Calculated properties

| Formula | Symmetry | Theory | Result |
|---|---|---|---|
| trigonal BaMnAsO6 | P312 | r2SCAN+U | electrons per atom (filled shells, Ba 5p) 5.9; band centre from the Fermi level (filled shells, Ba 5p) -10.16 eV; electrons per atom (filled shells, Mn 3d) 4.8; band centre from the Fermi level (filled shells, Mn 3d) -3.71 eV; electrons per atom (filled shells, As 4s) 0.6; band centre from the Fermi level (filled shells, As 4s) -8.70 eV |
| tetragonal HfZrZnAl | I-4m2 | r²SCAN | electrons per atom (filled shells, Al 3p) 2.6; band centre from the Fermi level (filled shells, Al 3p) -2.63 eV |
| rhombohedral V2W3Cr2 | R-3m | r²SCAN | electrons per atom (filled shells, V 3d) 3.8; band centre from the Fermi level (filled shells, V 3d) -1.81 eV; electrons per atom (filled shells, W 5d) 5.0; band centre from the Fermi level (filled shells, W 5d) -2.72 eV; electrons per atom (filled shells, Cr 3d) 5.2; band centre from the Fermi level (filled shells, Cr 3d) -1.84 eV |
| tetragonal Fe3CoPt12 | P4/mmm | r²SCAN | electrons per atom (filled shells, Fe 3d) 6.4; band centre from the Fermi level (filled shells, Fe 3d) -4.17 eV; electrons per atom (filled shells, Co 3d) 7.5; band centre from the Fermi level (filled shells, Co 3d) -2.88 eV; electrons per atom (filled shells, Pt 5d) 9.0; band centre from the Fermi level (filled shells, Pt 5d) -3.65 eV |
| monoclinic Nb2Mo2C3 | C2/m | r²SCAN | electrons per atom (filled shells, Nb 4d) 4.0; band centre from the Fermi level (filled shells, Nb 4d) -4.18 eV; electrons per atom (filled shells, Mo 4d) 5.0; band centre from the Fermi level (filled shells, Mo 4d) -3.67 eV; electrons per atom (filled shells, C 2p) 3.2; band centre from the Fermi level (filled shells, C 2p) -5.14 eV |
| Mg3Ni2AuIn3 | P-62m | r²SCAN | electrons per atom (filled shells, In 5p) 2.8; band centre from the Fermi level (filled shells, In 5p) -3.22 eV |
| SrScAsH2 | Cmcm | r²SCAN | electrons per atom (filled shells, Sc 3d) 1.7; band centre from the Fermi level (filled shells, Sc 3d) -2.69 eV; electrons per atom (filled shells, As 4s) 1.6; band centre from the Fermi level (filled shells, As 4s) -10.57 eV; electrons per atom (filled shells, As 4p) 4.3; band centre from the Fermi level (filled shells, As 4p) -2.37 eV |
| orthorhombic BaLaPt10 | Pmmm | r²SCAN | electrons per atom (filled shells, Ba 5p) 6.0; band centre from the Fermi level (filled shells, Ba 5p) -12.63 eV; electrons per atom (filled shells, La 5d) 1.9; band centre from the Fermi level (filled shells, La 5d) -3.38 eV; electrons per atom (filled shells, La 4f) 0.2; band centre from the Fermi level (filled shells, La 4f) -2.13 eV |
| cubic Pt3Bi2Se2 | I213 | r²SCAN | electrons per atom (filled shells, Pt 5d) 8.9; band centre from the Fermi level (filled shells, Pt 5d) -3.29 eV; electrons per atom (filled shells, Bi 6s) 1.9; band centre from the Fermi level (filled shells, Bi 6s) -11.21 eV; electrons per atom (filled shells, Bi 6p) 2.8; band centre from the Fermi level (filled shells, Bi 6p) -3.72 eV |
| Fe-cordierite (Fe2Al4Si5O18) | - | r2SCAN+U | electrons per atom (filled shells, Fe 3d) 6.2; band centre from the valence band top (filled shells, Fe 3d) -3.23 eV; electrons per atom (filled shells, Al 3p) 0.7; band centre from the valence band top (filled shells, Al 3p) -5.39 eV; electrons per atom (filled shells, Si 3p) 0.9; band centre from the valence band top (filled shells, Si 3p) -5.98 eV |
| orthorhombic HoWB4 | Pbam | r²SCAN | electrons per atom (filled shells, Ho 5d) 2.1; band centre from the valence band top (filled shells, Ho 5d) -3.85 eV; electrons per atom (filled shells, W 5d) 4.8; band centre from the valence band top (filled shells, W 5d) -3.35 eV; electrons per atom (filled shells, B 2p) 2.5; band centre from the valence band top (filled shells, B 2p) -4.51 eV |
| monoclinic Rb3KU2Te6 | C2/m | r2SCAN+rVV10 | electrons per atom (filled shells, Rb 4p) 6.0; band centre from the valence band top (filled shells, Rb 4p) -11.35 eV; electrons per atom (filled shells, K 3p) 6.0; band centre from the valence band top (filled shells, K 3p) -13.49 eV; electrons per atom (filled shells, U 6d) 2.4; electrons per atom (filled shells, U 5f) 2.9 |